DFT results

At the HSE06 ΔSCF on r2SCAN+rVV10 geometries level, a surface Hf atom (bonded to 5 O and F, and to Cl of the adsorbate; 3.4 Å below the adsorbate-free surface's top heavy atom) beside intact adsorbed SiMe3Cl on amorphous HfO2 surface at a coverage of 6.7 F atoms per nm² (coverage 0.84 per nm²) (remark: its lab check passed, but had no case like this; one small patch, and a learned potential made the glass; the surface is metastable, as it has a lower form; its calibration, in a metal, may not carry over; less sure for a transition metal in a compound) shows a Hf 4f7/2 core-level binding energy (CLBE, from the surface's pre-adsorption vacuum level, aligned to one measured peak) of 22.60 eV.